{"formula": "Ru substitution for Si at the (112)[11̄0] symmetric tilt GB in C11b-type MoSi₂", "case": "replacing silicon 2.8 Å from the grain-boundary plane, one solute atom for every 0.82 nm²", "xc": "DFT-r2SCAN", "remark": "not checked against measurements", "segregation energy from a substitutional site in bulk MoSi2 (negative if bound) [eV]": -1.19}